Simulation summary

We ran PBEsol on RuIrGeSi [P4mm] and found that its bulk modulus is 242 GPa.
We ran PBEsol on L12 scandium trialuminide and found that its bulk modulus is 92 GPa. Measurements on it find a bulk modulus of 99 GPa (L1_2, 298 K).
When IrSn2 [Fm-3m, #225] is calculated with PBEsol, the bulk modulus is 129 GPa.
When ZrPtSi [Pnma] is calculated with PBEsol, the bulk modulus is 200 GPa.